Computed values

We ran r²SCAN+U on CaCrF6Na (P-31c) and found that its volume is 13.3 Å3/atom.